ZrAlFe2Ir2Ga2 (P-4m2) was studied in MACE-MPA-0 (machine-learned potential), where its compression modulus equals 176 GPa. Within PET-OMat-S (machine-learned potential), tetragonal CoPd5Si3 (#119) is found to have a compression modulus of 157 GPa. orthorhombic Sc5PTe4 (#71) was studied in PET-MAD-S 1.6 (machine-learned potential), where its compression modulus equals 65 GPa. rhombohedral Pb4Sn3Te7 (#160) was studied in SevenNet-0 (machine-learned potential), where its compression modulus equals 39 GPa. Within DFT (PBEsol), cubic PbIn2O4 (#227) (on the lattice of CaIn2O4) is found to have a compression modulus of 170 GPa. Fe3Ag5CoNi (Pm) was studied in PET-OMat-S (machine-learned potential), where its compression modulus equals 119 GPa. Within PET-OMat-S (machine-learned potential), rhombohedral Pb7S5Se2 (#166) is found to have a compression modulus of 48 GPa. Within MACE-MPA-0 (machine-learned potential), InScB2N4 (I-42m) is found to have a compression modulus of 221 GPa. Within r2SCAN meta-GGA, tetragonal Sr2RuZnO6 (#87) is found to have a compression modulus of 149 GPa. Within PET-MAD-S 1.6 (machine-learned potential), tetragonal Sc5InN6 (#123) is found to have a compression modulus of 195 GPa. Within PET-OMat-S (machine-learned potential), tetragonal MgSc3Ni2 (#123) is found to have a compression modulus of 71 GPa. trigonal Mg2Ga2Te2Se3 (#164) was studied in optPBE-vdW, where its compression modulus equals 29 GPa. Within r2SCAN meta-GGA, tetragonal Nb4CrMoB4 (#83) (on the lattice of Nb4CrCuB4) is found to have a compression modulus of 309 GPa. Within PET-OMat-S (machine-learned potential), orthorhombic Mg3NbN3 (#63) is found to have a compression modulus of 106 GPa. CaNiN (P42/mmc) was studied in PET-OMat-S (machine-learned potential), where its compression modulus equals 110 GPa. orthorhombic ordered GaP0.4As0.2Sb0.4 (#44) was studied in DFT (PBEsol), where its compression modulus equals 66 GPa. Within MACE-MPA-0 (machine-learned potential), tetragonal TaCr7 (#139) (at 6 GPa) is found to have a compression modulus of 231 GPa. tetragonal LaMnTiSi2 (#119) was studied in MACE-MPA-0 (machine-learned potential), where its compression modulus equals 94 GPa. Fe5Co3PtNi (P4mm) was studied in MACE-MPA-0 (machine-learned potential) (remark: doubtful: it relaxed to a cell whose proportions differ from the given one's by over 8%), where its compression modulus equals 193 GPa. tetragonal ordered Sc2Ta0.5Nb0.5Co3 (#139) was studied in DFT (PBEsol), where its compression modulus equals 140 GPa. Within r2SCAN meta-GGA, cubic Li3Tl (#225) is found to have a compression modulus of 25 GPa. Within HSE06 hybrid DFT, tetragonal TaAg6Sb (#123) (remark: doubtful: it relaxed to a cell whose proportions differ from the given one's by over 8%) is found to have a compression modulus of 101 GPa. tetragonal In4SnSb2Se (#121) was studied in MACE-MPA-0 (machine-learned potential), where its compression modulus equals 40 GPa. Within PET-OMAD-S (machine-learned potential), rhombohedral Sc3In2Al2N7 (#160) is found to have a compression modulus of 200 GPa.